Zn2Si33C35 (R3) (far pair) was studied in DFT (PBEsol) (remark: doubtful: the moment doesn't fit the electron count, so bands are partly filled on this k-mesh), where its net spin magnetization integrated over the cell equals 0.657 μ_B and its maximum spin magnetic moment on a single atom equals 0.095 μ_B. Within LDA+U, a tungsten atom occupying a vanadium lattice site in tetragonal zircon bismuth vanadium tetraoxide (dopant: W, 12.5%) is found to have a net spin magnetization integrated over the cell of 1 μ_B and a maximum spin magnetic moment on a single atom of 0.871 μ_B. Mn substituting for Te (4-fold site) in Te4O9 (R-3) (1 in 8) was studied in HLE17, where its net spin magnetization integrated over the cell equals 3 μ_B and its maximum spin magnetic moment on a single atom equals 3.053 μ_B. Within DFT (PBEsol), a neutral lithium interstitial defect in Zr₃Ba₂O₈ (C2/m) (calculated in a cell of 26 atoms) (remark: doubtful) is found to have a net spin magnetization integrated over the cell of 0.000 μ_B and a maximum spin magnetic moment on a single atom of 0.000 μ_B. Within AM05, a molybdenum atom occupying a niobium lattice site in lithium niobite (R3m) (1 out of 13) is found to have a net spin magnetization integrated over the cell of 0.931 μ_B and a maximum spin magnetic moment on a single atom of 0.242 μ_B. Within DFT (PBEsol), Pt substituting for V in B-V2O5 (C2/c) (25% Pt) (remark: doubtful) is found to have a net spin magnetization integrated over the cell of 0.250 μ_B and a maximum spin magnetic moment on a single atom of 0.061 μ_B. Within HISS, Hf substituting for In (site 1 of 5) in In5AlAs2Sb4 (Pm) (1 in 10) (remark: doubtful) is found to have a net spin magnetization integrated over the cell of 0.500 μ_B and a maximum spin magnetic moment on a single atom of 0.202 μ_B. Within DFT (PBEsol), a bismuth atom occupying a calcium lattice site in scheelite-type calcium wolframate (1 out of 8) is found to have a net spin magnetization integrated over the cell of 1 μ_B and a maximum spin magnetic moment on a single atom of 0.137 μ_B. A mercury atom occupying an aluminum lattice site in Al₂TiBr₈ (C2/c) (1 out of 8) was studied in rVV10, where its net spin magnetization integrated over the cell equals 7 μ_B and its maximum spin magnetic moment on a single atom equals 1.578 μ_B. Within DFT (PBEsol), a neutral chlorine vacancy (site 3 of 6) in MnAgLi₂Cl₆ (P1) (calculated in a cell of 30 atoms) is found to have a net spin magnetization integrated over the cell of 13 μ_B and a maximum spin magnetic moment on a single atom of 4.148 μ_B. A neutral antimony vacancy (next to 3 Al and 1 Ga) in Al₂Ga₅As₅Sb₂ (Cm) (calculated in a cell of 42 atoms) was studied in DFT-LDA (remark: doubtful: the moment doesn't fit the electron count, so bands are partly filled on this k-mesh), where its net spin magnetization integrated over the cell equals 0.754 μ_B and its maximum spin magnetic moment on a single atom equals 0.177 μ_B. A vanadium atom occupying a zinc lattice site in hexagonal zinc metatitanate (dopant: V, 7.14%) was studied in DFT-LDA, where its net spin magnetization integrated over the cell equals 3 μ_B and its maximum spin magnetic moment on a single atom equals 2.582 μ_B. Within r²SCAN+rVV10, a nickel atom occupying a silicon lattice site (site 3 of 3) in moissanite-6H (carborundum) (1 out of 24) (remark: doubtful: the moment doesn't fit the electron count, so bands are partly filled on this k-mesh) is found to have a net spin magnetization integrated over the cell of 1.625 μ_B and a maximum spin magnetic moment on a single atom of 0.916 μ_B. A neutral Cu interstitial in FrLiPo (P4/nmm) (24-atom cell) was studied in optB86b-vdW, where its net spin magnetization integrated over the cell equals 0.926 μ_B and its maximum spin magnetic moment on a single atom equals 0.211 μ_B. A fluorine atom occupying an oxygen lattice site (2-fold site) in α-sodium vanadium trioxide (1 out of 24) was studied in vdW-DF2, where its net spin magnetization integrated over the cell equals 1 μ_B and its maximum spin magnetic moment on a single atom equals 0.801 μ_B. Within r2SCAN meta-GGA, a tantalum atom occupying a lead lattice site in B1 lead monoselenide (1 out of 16) (remark: doubtful: the moment doesn't fit the electron count, so bands are partly filled on this k-mesh) is found to have a net spin magnetization integrated over the cell of 2 μ_B and a maximum spin magnetic moment on a single atom of 1.393 μ_B.